Computed values

LuRu₃O₉ (space group P2₁/m) was studied in DFT-r2SCAN, where its elastic stiffness C11 equals 274 GPa, its elastic stiffness C12 equals 63.9 GPa, its elastic stiffness C13 equals 142 GPa, its elastic stiffness C22 equals 396 GPa, its elastic stiffness C23 equals 46.9 GPa and its elastic stiffness C33 equals 291 GPa.
AgRhF₆ (space group P1̄) was studied in DFT-r2SCAN, where its elastic stiffness C45 equals -0.3 GPa, its elastic stiffness C46 equals -6.0 GPa and its elastic stiffness C56 equals -11.6 GPa.
Within DFT-r2SCAN, V₄Al₂CN (space group P3̄m1) is found to have an elastic stiffness C11 of 352 GPa, an elastic stiffness C12 of 76.5 GPa, an elastic stiffness C13 of 126 GPa, an elastic stiffness C33 of 355 GPa, an elastic stiffness C44 of 159 GPa and an elastic stiffness C14 of -3.8 GPa.
Na₃SnSi₃O₉F (space group C2/m) was studied in DFT-r2SCAN, where its elastic stiffness C11 equals 127 GPa, its elastic stiffness C12 equals 30.3 GPa, its elastic stiffness C13 equals 52.8 GPa, its elastic stiffness C22 equals 117 GPa, its elastic stiffness C23 equals 46.1 GPa and its elastic stiffness C33 equals 166 GPa.
scheelite scandium orthovanadate was studied in DFT-r2SCAN, where its elastic stiffness C11 equals 312 GPa, its elastic stiffness C12 equals 147 GPa, its elastic stiffness C13 equals 111 GPa, its elastic stiffness C33 equals 234 GPa, its elastic stiffness C44 equals 46.9 GPa and its elastic stiffness C66 equals 41.1 GPa.
SrCu₂In₂ (space group C2/m) was studied in DFT-r2SCAN, where its elastic stiffness C46 equals 5.5 GPa.
Within DFT-r2SCAN, BaAu4Al4 (space group I4/m) is found to have an elastic stiffness C16 of 6.7 GPa.
Within r2SCAN+rVV10, Ag₂CdSnTe₃S (space group Cm) is found to have an elastic stiffness C44 of 17.0 GPa, an elastic stiffness C55 of 19.1 GPa, an elastic stiffness C66 of 7.1 GPa, an elastic stiffness C15 of -0.8 GPa, an elastic stiffness C25 of 0.6 GPa and an elastic stiffness C35 of -0.1 GPa.
Within DFT-r2SCAN, YPd₈ (space group I4/mmm) is found to have an elastic stiffness C11 of 243 GPa, an elastic stiffness C12 of 92.7 GPa, an elastic stiffness C13 of 142 GPa, an elastic stiffness C33 of 193 GPa, an elastic stiffness C44 of 73.6 GPa and an elastic stiffness C66 of 23.5 GPa.
Within DFT-r2SCAN, Lu3BC3 (space group Cmcm) is found to have an elastic stiffness C44 of 38.3 GPa, an elastic stiffness C55 of 20.4 GPa and an elastic stiffness C66 of 110 GPa.
Within r2SCAN+U, indium manganite (space group P6₃cm) is found to have an elastic stiffness C11 of 244 GPa, an elastic stiffness C12 of 157 GPa, an elastic stiffness C13 of 136 GPa, an elastic stiffness C33 of 321 GPa and an elastic stiffness C44 of 98.8 GPa.
CaLaB₁₂ (space group Fm3̄m) was studied in DFT-r2SCAN, where its elastic stiffness C11 equals 472 GPa, its elastic stiffness C12 equals 17.4 GPa and its elastic stiffness C44 equals 72.9 GPa.
La₃Sc₅ (space group Cmmm) was studied in DFT-r2SCAN, where its elastic stiffness C44 equals 32.3 GPa, its elastic stiffness C55 equals 42.3 GPa and its elastic stiffness C66 equals 41.2 GPa.
Within DFT-r2SCAN, Chevrel phase ErMo₆S₈ is found to have an elastic stiffness C11 of 134 GPa, an elastic stiffness C12 of 55.8 GPa, an elastic stiffness C13 of 73.0 GPa, an elastic stiffness C33 of 254 GPa, an elastic stiffness C44 of 58.4 GPa and an elastic stiffness C14 of 19.6 GPa.
Ag₂TeSeS₂ (space group Cc) was studied in DFT-r2SCAN, where its elastic stiffness C46 equals -4.5 GPa.
SrAgF₄ (space group I4₁/a) was studied in DFT-r2SCAN, where its elastic stiffness C16 equals 7.4 GPa.
Within DFT-r2SCAN, Mn₂Al₃Si₂ (space group Cm) is found to have an elastic stiffness C44 of 77.4 GPa, an elastic stiffness C55 of 118 GPa, an elastic stiffness C66 of 124 GPa, an elastic stiffness C15 of 0.3 GPa, an elastic stiffness C25 of 8.8 GPa and an elastic stiffness C35 of -16.2 GPa.
Within DFT-r2SCAN, calcium orthoplumbate (space group Pbam) is found to have an elastic stiffness C11 of 241 GPa, an elastic stiffness C12 of 76.4 GPa, an elastic stiffness C13 of 60.1 GPa, an elastic stiffness C22 of 157 GPa, an elastic stiffness C23 of 89.5 GPa and an elastic stiffness C33 of 222 GPa.
Within DFT-r2SCAN, K₃Ag (space group Fm3̄m) is found to have an elastic stiffness C11 of 8.1 GPa, an elastic stiffness C12 of 6.3 GPa and an elastic stiffness C44 of 2.4 GPa.
NiPtSi (space group P4/nmm) was studied in DFT-r2SCAN, where its elastic stiffness C11 equals 301 GPa, its elastic stiffness C12 equals 189 GPa, its elastic stiffness C13 equals 177 GPa, its elastic stiffness C33 equals 403 GPa, its elastic stiffness C44 equals 73.1 GPa and its elastic stiffness C66 equals 99.2 GPa.
Ta₄AuSiC₂ (space group P6̄m2) was studied in DFT-r2SCAN, where its elastic stiffness C11 equals 346 GPa, its elastic stiffness C12 equals 167 GPa, its elastic stiffness C13 equals 175 GPa, its elastic stiffness C33 equals 387 GPa and its elastic stiffness C44 equals 126 GPa.
Within r2SCAN+rVV10, C₁₆H₁₀N₄ (space group C2) is found to have an elastic stiffness C11 of 31.4 GPa, an elastic stiffness C12 of 10.0 GPa, an elastic stiffness C13 of 9.9 GPa, an elastic stiffness C22 of 16.7 GPa, an elastic stiffness C23 of 10.8 GPa and an elastic stiffness C33 of 29.2 GPa.
Within r2SCAN+rVV10, Ba2Mg2As3 (space group C2/m) is found to have an elastic stiffness C44 of 34.2 GPa, an elastic stiffness C55 of 33.5 GPa, an elastic stiffness C66 of 28.4 GPa, an elastic stiffness C15 of -5.7 GPa, an elastic stiffness C25 of 4.2 GPa and an elastic stiffness C35 of -1.4 GPa.
Within DFT-r2SCAN, Mn₃Pd₇ (space group C2/m) is found to have an elastic stiffness C11 of 248 GPa, an elastic stiffness C12 of 132 GPa, an elastic stiffness C13 of 91.8 GPa, an elastic stiffness C22 of 201 GPa, an elastic stiffness C23 of 132 GPa and an elastic stiffness C33 of 251 GPa.